At the HSE06@PBE level, SnHf3O8 (space group P3m1) shows a calculated bandgap of 5.55 eV. According to r²SCAN, a 2D sheet of PtSSe has a calculated bandgap of 1.76 eV.